Calculated properties

Calculations on KPtS$_{6}$I (#149) ((10$\bar{1}$0) plane strained biaxially by -1.5%) with DFT (PBE) yield an electronic DOS in a window of about ±0.2 eV centered on the Fermi energy of 0.819 states/eV per atom.
Calculations on Al$_{2}$TaNbN$_{4}$O$_{2}$ (#1) (-2.4% [100] uniaxial strain) with DFT (PBE) (remark: doubtful) yield a hole conductivity effective mass (directional harmonic mean) of 2.322 m_e.
With PET-OMat-S (machine-learned potential), we obtain for SrZrZn$_{4}$Sb$_{4}$ (#10) ((001) plane strained biaxially by -1.5%) a volume per atom of 25.3 Å³ per atom.
Calculations on PbSiO3 (Pm-3m) (+1.6% biaxial strain in the (111) plane) with HSE06@PBE yield a calculated direct band gap of 4.310 eV.
Calculations on HgZnSeTe (R3m) with Stillinger-Weber (force field) yield an elastic constant C$_{44}$ of 20.18 GPa, an isotropic Poisson ratio (VRH) of 0.329, a speed of sound (longitudinal, polycrystalline) of 3.414 km/s, a polycrystalline shear wave velocity of 1.725 km/s and a θ$_{D}$^el of 189.2 K.
With DFT (PBEsol), we obtain for Mn2Co3Ni3 (P4mm) (remark: doubtful: it includes the strain energy of another functional's geometry) an E$_{f}$ of 0.04 eV/atom.
Calculations on a free-standing 2D crystal of VTe$_{2}$ (uniaxially strained in-plane by +2.25%, normal to a shortest lattice vector) with DFT (PBE) (remark: doubtful) yield an electronic DOS in a window of about ±0.2 eV centered on the Fermi energy of 0.662 states/eV per atom and a spin polarisation in the vicinity of the Fermi level of 29.43 %.
Calculations on Sr$_{3}$Fe$_{2}$O$_{5}$ (#71) ((001) plane strained biaxially by -0.5%) with DFT (PBEsol) yield a first-shell Fe bond distance (max.) of 1.916 Å and an ε$_{⊥}$ (normal to the (001) plane) of 0.277 %.
With DFT (PBE), we obtain for TaNb4N5 (R-3m) (at 6 GPa) (remark: doubtful) an electronic DOS in a window of about ±0.2 eV centered on the Fermi energy of 0.416 states/eV per atom.
With optB88-vdW, we obtain for Cs4V2S5 (Cm) (remark: doubtful: it includes the strain energy of another functional's geometry) an E$_{f}$ of -1.08 eV/atom.
With optB88-vdW, we obtain for Co$_{3}$Pb$_{2}$S$_{2}$ (#166) a volume per atom of 16.9 Å³ per atom.
With rigid-ion Morse (force field), we obtain for BaCaTi$_{2}$O$_{6}$ (#99) (remark: doubtful: it relaxed to a cell whose proportions differ from the given one's by over 8%) an elastic constant C$_{44}$ of 119.4 GPa, an isotropic Poisson ratio (VRH) of 0.280, a speed of sound (longitudinal, polycrystalline) of 7.499 km/s, a polycrystalline shear wave velocity of 4.144 km/s and a θ$_{D}$^el of 598.6 K.
Calculations on Cu$_{3}$AsSe$_{3}$ (#161) with SevenNet-l3i5+D3(BJ) (machine-learned potential) (remark: without LO-TO splitting) yield a highest Γ-point phonon frequency of 220 cm-1.
Calculations on PbTaGe2 (Pmm2) with r2SCAN meta-GGA yield a mean carrier speed at the Fermi energy of 4.041 10⁵ m/s.
Calculations on HfNbTi$_{2}$O$_{8}$ (#47) with r2SCAN meta-GGA yield a volume per atom of 11.3 Å³ per atom.
With DFT (PBE), we obtain for FeCoB (Ima2) (-3% biaxial strain in the (001) plane, other dimensions held) a calculated band-gap energy of 0.00 eV.